orthorhombic magnesium silicon nitride (space group Pna2₁), NSP calculation
functional: r²SCAN
ρ_calc: 3.15 g/cm^3
E_coh: 5.36 eV per atom
experiment: MgSiN2 (Pna21): density 3.12 g/cm³ (X-ray density, X-ray powder diffraction)

cubic sodium wolframate
functional: r²SCAN
ρ_calc: 5.20 g/cm^3
ΔE vs. competing phases: -78 meV/atom
E_coh: 5.41 eV per atom

monoclinic Mn₂V₃O₈ (space group C2/m)
functional: r2SCAN+U
ρ_calc: 4.55 g/cm^3
ΔE vs. competing phases: 27 meV/atom

Na4ReN3 (space group Cc)
functional: r²SCAN
ρ_calc: 4.07 g/cm^3
ΔE vs. competing phases: -16 meV/atom
E_coh: 3.70 eV per atom

hexagonal ScGaO₃ (space group P6₃/mmc)
functional: r²SCAN
ρ_calc: 4.91 g/cm^3
ΔE vs. competing phases: 14 meV/atom
E_coh: 6.04 eV per atom

tetragonal LiAu₂Cd (space group I4̄m2)
functional: r²SCAN
ρ_calc: 12.46 g/cm^3
ΔE vs. competing phases: -24 meV/atom
E_coh: 2.77 eV per atom
density of states at the Fermi level: 0.25 per eV per atom

trigonal Ti₂SnO₆ (space group P3̄1m)
functional: r2SCAN+U
ρ_calc: 5.31 g/cm^3
ΔE vs. competing phases: 46 meV/atom

hexagonal ordered Hf₀.₂₅Ti₀.₇₅ (space group P6₃/mmc)
functional: r²SCAN
ρ_calc: 7.17 g/cm^3
ΔE vs. competing phases: 45 meV/atom
density of states at the Fermi level: 0.88 per eV per atom

trigonal Ni₂Ga₂Si (space group P3̄m1)
functional: r²SCAN
ρ_calc: 7.27 g/cm^3
ΔE vs. competing phases: 22 meV/atom
E_coh: 4.33 eV per atom
density of states at the Fermi level: 0.24 per eV per atom

Sb4Te2S (space group R-3m)
functional: HSE
ρ_calc: 5.85 g/cm^3
ΔE vs. competing phases: 21 meV/atom

larnite (calcium orthosilicate)
functional: r²SCAN
ρ_calc: 3.33 g/cm^3
ΔE vs. competing phases: 14 meV/atom
E_coh: 6.20 eV per atom
experiment: density 3.28 g/cm³ (larnite (β), measured specific gravity)

rhombohedral TiV₂C₂ (space group R3̄m)
functional: r²SCAN
ρ_calc: 5.46 g/cm^3
ΔE vs. competing phases: 8 meV/atom
E_coh: 6.59 eV per atom
density of states at the Fermi level: 0.29 per eV per atom